First-principles data

We ran DFT-r2SCAN on EuScIn6 (P4/mmm) and found that its D(E_F) is 0.47 per eV per atom.
We ran DFT-r2SCAN on CaCu4Al (Cmmm) and found that its D(E_F) is 0.46 per eV per atom.
When La6YMg2 (Fmmm) is calculated with DFT-r2SCAN, the D(E_F) is 1.26 per eV per atom.
When NiIr6Ga5 (Immm) is calculated with DFT-r2SCAN, the D(E_F) is 0.31 per eV per atom.